Computed values

| compound | case | functional | remark | result |
|---|---|---|---|---|
| oxidation of the Ga–Sb bond in the GaSb cluster model GaCl2(H2O)-SbH2 by Br2 in aqueous solution | multistep oxidation in 1 M etchant with 3 extra explicit solvent waters | PBE0-D3(BJ)/SMD//B3LYP-D4 | this method missed its lab check; rough, as its top isn't a saddle; B3LYP-D4 and ωB97M-V disagree, so the saddle may be misplaced; the metal has fewer neighbors than in many solids, so may react far more easily than its film; the metal may hold too few waters; ωB97M-V's barriers on metals are below measured ones | activation free energy at 25 °C (largest rise from the reactants or any earlier minimum) 16.5 kJ/mol; log10(k_Eyring/s⁻¹) per bond at 25 °C with 1 mol/L etchant 9.9 |
| reaction of Hf(OH)3–OHf(OH)3 (model compound for HfO2) with HF and the H3O⁺ ion that cleaves the Hf–O linkage in water | 3 more waters included explicitly, 1 mol dm⁻³ etchant with its components already associated, metal first takes up the new ligand | ωB97M-V/C-PCM//B3LYP-D4 | this method missed its lab check; the metal has fewer neighbors than in many solids, so may react far more easily than its film; the metal may hold too few waters; ωB97M-V's barriers on metals are below measured ones; forms with a further bridge, which can be much lower, were left out | activation free energy at 25 °C (largest rise from the reactants or any earlier minimum) 84.9 kJ/mol; decadic logarithm of the Eyring–Polanyi rate per bond in s⁻¹ at 25 °C with the pre-formed etchant complex at 1 mol dm⁻³ -2.1 |
| aqueous cleavage of the Si-O bond of Si(OH)2-O in the ring Si(OH)2O(SiH2O)3 (a cluster model of SiO2) by HF | plus 3 explicit H2O, etchant conc. 1 M, proceeding associatively | ωB97M-V/SMD//B3LYP-D4 | this method missed its lab check | activation free energy at 25 °C (largest rise from the reactants or any earlier minimum) 55.4 kJ/mol; log10(k_Eyring/s⁻¹) per bond at 25 °C with 1 mol/L etchant 3.1; log10 of the bimolecular Eyring rate constant per bond (L mol⁻¹ s⁻¹, 25 °C, dilute limit) 3.1 |
| Ge–Si bond oxidation in Ge(OH)2F-SiH3 (SiGe model cluster) by aqueous HO2⁻ | multistep oxidation in 1 M etchant with 3 extra explicit solvent waters | LC-ωPBE-D3(BJ)/SMD//B3LYP-D4 | this method missed its lab check; ωB97M-V's barriers for Ge and SiGe are far above those from measured etch rates | activation free energy at 25 °C (largest rise from the reactants or any earlier minimum) 98.1 kJ/mol; log10(k_Eyring/s⁻¹) per bond at 25 °C with 1 mol/L etchant -4.4 |
| Si-C hydrolysis step in acidic wet etching of low-k OSG (modeled by the Si(OH)3-CH3 cluster) with aqueous H3O⁺ | 1 M etchant, 3 more waters treated explicitly, direct channel with no intermediate adduct, distinct from the lowest-lying path found | DLPNO-CCSD(T)/CBS//B3LYP-D4 plus ωB97M-V/SMD solvation | this method missed its lab check; probably too high, as the hydronium must stay beside the bond | activation free energy at 25 °C (largest rise from the reactants or any earlier minimum) 195.8 kJ/mol |
| aqueous cleavage of the Si-O bond of Si(OH)2-O in the ring Si(OH)2O(SiH2O)4 (a cluster model of SiO2) by H3PO4 | plus 3 explicit H2O, etchant conc. 1 M, proceeding associatively | LC-ωPBE-D3(BJ)/SMD//B3LYP-D4 | this method missed its lab check | activation free energy at 25 °C (largest rise from the reactants or any earlier minimum) 63.3 kJ/mol; log10(k_Eyring/s⁻¹) per bond at 25 °C with 1 mol/L etchant 1.7 |
| the aqueous cleavage of the Si-O bond of Si(OSiH3)F2-OSiH3 (a cluster model of SiO2) by HF with HCl | 3 further explicit waters, etchant at 1 mol/L, its parts already together, associative path | LC-ωPBE-D3(BJ)/SMD//B3LYP-D4 | this method missed its lab check | activation free energy at 25 °C (largest rise from the reactants or any earlier minimum) 53.0 kJ/mol; decadic logarithm of the Eyring–Polanyi rate per bond in s⁻¹ at 25 °C with the pre-formed etchant complex at 1 mol dm⁻³ 3.5 |
| the aqueous cleavage of the Si-N bond of Si(NH2)3-NHSiH3 (a cluster model of silicon nitride) by water (helped by H3PO4) | 3 further explicit waters, etchant at 1 mol/L, an alternative to the lowest path found, associative path | PBE0-D3(BJ)/SMD//B3LYP-D4 | this method missed its lab check; ωB97M-V's Si-N barriers are far below those from measured etch rates | activation free energy at 25 °C (largest rise from the reactants or any earlier minimum) 73.9 kJ/mol |
| aqueous oxidation of the Si-Si bond of Si(SiH3)(OH)2-SiH3 (a cluster model of silicon) by peracetic acid with HF | 3 further explicit waters, etchant at 1 mol/L, its parts already together, an alternative to the lowest path found, multistep oxidation | r2SCAN-D4/SMD//B3LYP-D4 | this method missed its lab check | activation free energy at 25 °C (largest rise from the reactants or any earlier minimum) 56.9 kJ/mol |
| Si–C bond cleavage in the SiC or SiCO cluster model Si(OH)3-CH(SiH3)2 by F⁻ in aqueous solution | plus 3 explicit H2O, etchant conc. 1 M, proceeding associatively | PBE0-D3(BJ)/SMD//B3LYP-D4 | this method missed its lab check | activation free energy at 25 °C (largest rise from the reactants or any earlier minimum) 106.2 kJ/mol; log10(k_Eyring/s⁻¹) per bond at 25 °C with 1 mol/L etchant -5.8 |
| aqueous cleavage of the Si-O bond of Si(OSi(OH)3)2F-OSi(OH)3 (a cluster model of SiO2) by acid hydrolysis with H3O⁺ | plus 3 explicit H2O, etchant conc. 1 M, proceeding associatively on a path other than the lowest found | r2SCAN-D4/SMD//B3LYP-D4 | this method missed its lab check; probably too high, as the hydronium must stay beside the bond | activation free energy at 25 °C (largest rise from the reactants or any earlier minimum) 85.6 kJ/mol |
| aqueous HO2⁻ etch step that breaks the In-O bond of the In2O3 model cluster In(OH)2(H2O)-OIn(OH)2(H2O) but not the etchant's O-O bond | with 3 extra explicit water molecules and 1 M etchant, route where the new group first attaches to the metal | ωB97M-V/SMD//B3LYP-D4 | this method missed its lab check; the metal has fewer neighbors than in many solids, so may react far more easily than its film; the metal may hold too few waters; ωB97M-V's barriers on metals are below measured ones; forms with a further bridge, which can be much lower, were left out | activation free energy at 25 °C (largest rise from the reactants or any earlier minimum) 40.1 kJ/mol; log10(k_Eyring/s⁻¹) per bond at 25 °C with 1 mol/L etchant 5.8 |